First-principles data

Formula  Symmetry  System  Theory  Remark  Result  experiment
ordered In<sub>0.5</sub>Al<sub>0.5</sub>N(11-20) slab  #156  8.3 Å slab  HSE06@PBE  -  computed minimum direct band gap 1.803 eV  In0.5Al0.5N (alloy, wurtzite, P63mc): optical gap 2.56 eV (film, sputtered on sapphire, degenerate n-type 10^20-10^21 cm-3, Burstein-Moss shifted)
CrO<sub>3</sub>  #40  neutral missing oxygen atom (site 3 of 3), 32-site supercell, μ_O at the O-rich limit  DFT-r2SCAN  doubtful: it includes the strain energy of another functional's geometry  ΔE<sub>f</sub> 2.13 eV  -
Ti<sub>3</sub>Cr<sub>3</sub>Al<sub>2</sub>C<sub>4</sub>  #156  -  DFT (LDA)  -  N(E) within ~0.4 eV of E<sub>F</sub> 0.703 states/eV per atom; degree of spin polarisation around E<sub>F</sub> 19.46 %; largest on-site spin moment 1.075 Bohr magnetons  -
layered Li2MnO3  C2/m  F substituting for O (site 2 of 2), 1 in 18  DFT-r2SCAN  -  energy of substitution -0.70 eV  -
ordered AlAs<sub>0.5</sub>Sb<sub>0.5</sub>  #160  neutral missing arsenic atom, 28-atom simulation cell, with respect to the elemental phases  SCAN  doubtful: it includes the strain energy of another functional's geometry  ΔE<sub>f</sub> 4.38 eV  -
CSi<sub>3</sub>(11-20) slab  #156  11.8 Å slab  DFT (LDA)  -  workfunction 4.76 eV  -
Bi<sub>2</sub>Sb<sub>2</sub>S<sub>3</sub>Te<sub>3</sub>  -  substitutional chlorine on the sulfur site (next to 3 Sb) in a sheet, 1 in every 6 substituted  PBE+D4  doubtful  net spin magnetisation per cell 0.329 Bohr magnetons; largest on-site spin moment 0.067 Bohr magnetons  -
ScAlO<sub>3</sub>  #161  -  SevenNet-0 (machine-learned potential)  -  elastic stiffness constant C<sub>44</sub> 95.64 GPa; Poisson's ratio ν<sub>H</sub> in the Hill approximation 0.281; polycrystalline P-wave velocity 8.849 km/s; polycrystalline transverse sound velocity 4.885 km/s; Debye temperature Θ<sub>D</sub> from the average sound velocity 750.8 K  ScAlO3 (perovskite, Pnma): longitudinal speed of sound 10.08 km/s (isotropic aggregate), transverse speed of sound 5.72 km/s (isotropic aggregate)
NaCl-type LiH(001) slab  -  22.1 Å slab  DFT-PBE  -  computed minimum direct band gap 2.566 eV  -
L12 AuAg<sub>3</sub>  -  substitutional zinc on the gold site, 1 in every 8 substituted  DFT-r2SCAN  -  a-axis length 4.103 Å; doped-site bond distance d<sub>avg</sub>, averaged over the 12 nearest neighbours 2.875 Å; ΔV/V (per-atom volumes) -0.474 %  -
Ti<sub>2</sub>CN  #59  neutral missing carbon atom, 32-atom simulation cell, with respect to the elemental phases  r²SCAN+rVV10  doubtful: it includes the strain energy of another functional's geometry  ΔE<sub>f</sub> 1.37 eV  -
VCoCuAl(110) slab  #99  3.9 Å slab  DFT-PBE  -  average nearest-neighbor distance ⟨d<sub>NN</sub>⟩ 2.355 Å; film thickness (nucleus to nucleus) 2.381 Å; minimum nearest-neighbour distance 2.209 Å  -